TlHBr2 (I4/mcm), +1.5% shear strain between [110] and [001] by HSEsol → theoretical direct gap Eg,dir 3.312 eV, direction-averaged hole mass mh (harmonic mean) 0.593 m0
A-type yttrium oxide (P-3m1), -1.2% uniaxial strain along [1-100] by PBEsol0 → theoretical direct gap Eg,dir 6.686 eV [experiment: unstrained Y2O3 (Ia-3): band gap 5.6 eV (approximate value)]
LiNbS3 (R-3) by hybrid DFT (HSE06) → theoretical direct gap Eg,dir 1.978 eV
Cu2CdGeTe4 (I-4) by hybrid DFT (HSE06) → theoretical direct gap Eg,dir 0.553 eV, direction-averaged hole mass mh (harmonic mean) 0.151 m0
GaAl2P3 (P3m1) by GW (G₀W₀@PBE) → theoretical direct gap Eg,dir 2.920 eV
Zn2SnPbW2O12 (P-3), on the lattice of Zn2SnGeW2O12 by hybrid DFT (HSE06) → theoretical direct gap Eg,dir 3.363 eV
LiTaRuSi (F-43m) by r2SCAN0 → theoretical direct gap Eg,dir 3.084 eV
Sr4Li3AgTe4F4 (I-42m) by hybrid DFT (HSE06) → theoretical direct gap Eg,dir 3.331 eV
KNaSr2Cl6 (R3), -2.4% biaxial strain in the (10-10) plane, other dimensions held by DFT (LDA) → theoretical direct gap Eg,dir 5.208 eV
Cs4Rb2SbP (P-6m2), on the lattice of Cs4K2SbP by r2SCAN0 → theoretical direct gap Eg,dir 1.630 eV
C6H14O5 (C2), at 3 GPa by mBEEF → theoretical direct gap Eg,dir 7.130 eV
Cs2AuH5 (I4mm), -3% biaxial strain in the (001) plane, other dimensions held by hybrid DFT (HSE06) → theoretical direct gap Eg,dir 2.208 eV, direction-averaged hole mass mh (harmonic mean) 1.284 m0, energy difference ΔE with respect to the unstrained lattice 3.459 meV/atom, average in-plane normal stress (+ tensile, − compressive) -0.833 GPa
ordered CdSe0.5Te0.5 (P-4m2), +3% uniaxial strain along [100] by hybrid DFT (HSE06) → theoretical direct gap Eg,dir 0.994 eV
C5H4As2O3Se2 (P-1), at 2 GPa by GW (G₀W₀@r2SCAN) → theoretical direct gap Eg,dir 2.781 eV
Sn2Mg2SSe3 (P3m1), on the lattice of Pb2Mg2SSe3 by SCAN0 → theoretical direct gap Eg,dir 2.642 eV
Ag3Zn2F7 (I4/mmm), at 16 GPa by optB88-vdW → theoretical direct gap Eg,dir 1.574 eV